Calculated properties

An ordered monolayer of the thiol C18H38S (R-SH → RS* + H*, R = octadecyl, H* on a surface anion) on bare rutile TiO2(110) (3.49 molecules per nm², 2 per cell) was studied in r²SCAN+rVV10 on rev-vdW-DF2 geometries (remark: this kind of calculation missed its lab check; sensitive to the slab's thickness; such changes were mostly too negative; protons moved, so the layer isn't quite the equation's product), where its vacuum level shift ΔE_vac on coating, excluding band bending equals -1.13 eV.
Within optB88-vdW on rev-vdW-DF2 geometries, an ordered monolayer of the thiol C11H25NS (R-SH → RS* + H*, R = 11-aminoundecyl, H* on a surface anion) on bare monoclinic HfO₂(1̄11) substrate (4.58 molecules per nm², 2 per cell) (remark: this kind of calculation missed its lab check; such changes were mostly too negative; protons moved, so the layer isn't quite the equation's product) is found to have a vacuum level shift ΔE_vac on coating, excluding band bending of -0.44 eV.
An ordered monolayer of the alkyne C8H6 (R-C≡CH → RCC* + ½ H2, R = phenyl) on bare Mo(110) (4.09 molecules per nm², 2 per cell) was studied in optB88-vdW on rev-vdW-DF2 geometries (remark: this kind of calculation missed its lab check; such changes were mostly too negative; noisy by about 0.05 eV), where its coating-induced work function change equals -0.73 eV.
Within r²SCAN+rVV10 on rev-vdW-DF2 geometries, an ordered monolayer of the amine C8H19N (R-NH2 → RNH2*, R = octyl) on pristine Cu(111) (5.21 molecules per nm², 2 per cell) (remark: this kind of calculation missed its lab check; such changes were mostly too negative; not every molecule is bonded to the surface) is found to have a coating-induced work function change of -2.02 eV.